crystal, space group, functional, result
Co2Pt2O7, #227, r²SCAN+U, interband ε2 (0.5 eV) 44; interband ε2 (0.75 eV) 20; interband ε2 (1 eV) 7.7; interband ε2 (1.25 eV) 4.7; interband ε2 (1.5 eV) 4.4; interband ε2 (2 eV) 2.4
Ca2BiF, P4/nmm, r²SCAN shifted to the HSE06 gap + SOC, refractive index at long wavelengths 2.73; electronic permittivity 7.48; refractive index at 589 nm 3.12; birefringence at long wavelengths 0.122; birefringence at 589 nm 0.165; onset of direct absorption at 1 per μm 1.56 eV